Q: What does PBEsol give for A15 Ta3Au [Pm-3n] (+3% biaxial strain in the (110) plane, other dimensions held) (remark: doubtful)?
A: The strain-induced change in total energy is 43.20 meV per atom.

Q: What does HSE06 give for a 2D slab of HfSSe (remark: doubtful)?
A: The VBM depth below vacuum is 6.31 eV.

Q: What does LDA give for S2SiO6 [#14]?
A: The average volume per atom is 11.7 Å³ per atom.

Q: What does r2SCAN+D3(BJ) give for Pt4S2Se3Te3 [P3m1]?
A: The DOS near EF (about ±0.4 eV) is 0.278 states/eV per atom.

Task: estimate the PBE result for HgCdSeTe [#160] (-0.5% strain applied along the [0001] axis).
Answer: calculated energy band gap 0.00 eV

Q: What does PBE+D3(BJ) give for InBSb2 [#156] ((11-20) in-plane biaxial strain of +1.6%)?
A: The DOS near EF (about ±0.2 eV) is 0.271 states/eV per atom and the mean carrier speed at the Fermi energy is 4.931 10⁵ m/s.

Task: estimate the AM05 result for TaAs2 [I4/mmm] (remark: doubtful: it includes the strain energy of another functional's geometry).
Answer: formation energy -0.30 eV/atom

Task: estimate the PBE result for MnMoO4 [#65].
Answer: total magnetic moment per atom 0.69 μ_B/atom

Q: What does PET-OMAD-S (machine-learned potential) give for TaNbSi4 [#22]?
A: The average volume per atom is 14.4 Å³ per atom.

Q: What does PBEsol give for Co2NCl [#156]?
A: The DOS near EF (about ±0.2 eV) is 0.958 states/eV per atom, the mean carrier speed at the Fermi energy is 1.462 10⁵ m/s, the spin polarization ratio near the Fermi energy is -38.29 % and the largest local spin magnetic moment μ_spin is 1.620 Bohr magnetons.

Task: estimate the MACE-MPA-0 (machine-learned potential) result for SnZrBa2O6 [#225] (remark: without LO-TO splitting).
Answer: maximum zone-center phonon frequency (no LO-TO splitting) 716 cm^-1

Q: What does LDA give for TaScLa2 [#25]?
A: The mass density is 8.524 g/cm³, the ⟨dNN⟩ is 3.124 angstrom, the a-axis length is 3.140 angstrom, the cell length b is 5.405 angstrom, the c-axis length is 5.781 angstrom and the avg. NN distance at the Ta site (12 neighbors) is 3.244 angstrom.